First-principles data

According to r2SCAN+rVV10, Y in place of Hf at the 180° domain wall on (010) in polar orthorhombic (Pca21) Hf0.5Zr0.5O2 (with the tetragonal pattern kept and the polar layers in register, cations ordered in planes that alternate along c, at +1% biaxial strain across the polar axis, charge -1, defect at (0, 0, 0) of the non-polar parent's cell, one defect per 53 Å² of wall) has a smallest Y bond length, most stable domain-wall configuration of 2.17 Å, a q_Bader(Y) at the most stable domain-wall site of 2.25 e, a smallest Y bond length, lower-energy domain of 2.17 Å and a Bader partial charge of the yttrium atom in its preferred domain of 2.25 e.